According to WC, Co2AlSi2 [P-3m1] has a N(E) within ~0.2 eV of EF of 0.293 states/eV per atom.
At the DFT-HSE06 level, ScBN2 [P3m1] shows a calculated direct band gap of 3.152 eV.
According to AM05, Cu2Al9 [P21/c] has a calculated band gap of 0.00 eV.
According to DFT-HSE06, Co₄In₃Ni₃ [No. 156] (remark: doubtful: it relaxed to a cell whose proportions differ from the given one's by over 8%) has a N(E) within ~0.2 eV of EF of 0.284 states/eV per atom, a spin polarisation near the Fermi level of -5.10 % and a largest single-site spin moment (m_max) of 2.307 μB.
At the DFT-PBEsol level, SnAu [No. 166] shows a vL (polycrystal) of 2.791 km/s, a polycrystalline shear wave velocity of 1.156 km/s and a θD^el of 138.4 K.
According to DFT-PBEsol, NbAg₃ [No. 225] has a N(E) within ~0.2 eV of EF of 0.435 states/eV per atom and a mean carrier speed at the Fermi energy of 3.990 10⁵ m/s.
At the r2SCAN+rVV10 level, NbNi5 [C2/m] shows a N(E) within ~0.2 eV of EF of 0.802 states/eV per atom.
According to DFT-HSE06, Na₂BaBe₂F₈ [No. 166] has a density of 3.603 g/cm3, a mean NN distance of 1.769 Å, a lattice constant a of 5.311 Å, a unit cell dimension c of 20.00 Å and an average distance from the Ba site to its 6 nearest neighbors of 2.637 Å.